Calculated properties

r²SCAN predicts that MoNbTaP3 in P3m1, trigonal has an elastic stiffness constant C33 of 440.0 GPa, an elastic stiffness constant C44 of 188.9 GPa, a direction-averaged Drude plasma frequency of 3.378 eV, a Drude plasma frequency for light polarized in the basal plane of 3.451 eV, a Drude plasma energy ħω_p along the c axis of 3.225 eV and a ρ0λ averaged over transport directions of 18.99 10⁻¹⁶ Ω m².

GGA-PBEsol gives ZrCo2Si2 in I4/mmm, tetragonal (at 10 GPa) an elastic stiffness constant C33 of 411.1 GPa, an elastic stiffness constant C44 of 142.2 GPa, a Poisson's ratio (Hill) of 0.267, a longitudinal wave speed cL in a polycrystal of 7.754 km s⁻¹, a vt (polycrystal) of 4.371 km s⁻¹ and a Debye temperature from elastic constants of 622.7 K.